Simulation summary

polar orthorhombic hafnium dioxide [Pca21], Sc_Hf-Ta_Hf complex, lowest formation energy configuration for each q by r²SCAN (remark: the supercell may bias an open shell's anisotropy; not checked against measurements) -> sensitivity of the defect formation energy to biaxial tensile strain in the (001) plane, charge state -1, electron chemical potential at the VBM 23 meV/%, strain derivative of the defect formation energy under uniaxial tension along [100], charge state -1, Fermi level at the VBM 39 meV/%
rock-salt magnesia, Ga_Mg-Ti_Mg complex, lowest formation energy configuration for each q by r²SCAN (remark: the supercell may bias an open shell's anisotropy; not checked against measurements) -> lower bound over defect orientations of the formation energy change per unit tensile biaxial strain in the (001) plane, charge +1, Fermi level at VBM -61 meV/%, max. slope of formation energy vs. (001) biaxial tensile strain across orientational variants of the defect, q = +1, EF = VBM -45 meV/%, lowest slope of formation energy vs. tensile strain among defect orientations, uniaxial stress along [110], charge +1, Fermi level at the valence band maximum -43 meV/%, max. dE_f/dε over orientations (uniaxial stress ∥ [110], tensile ε > 0, q = +1, EF = E_VBM) -14 meV/%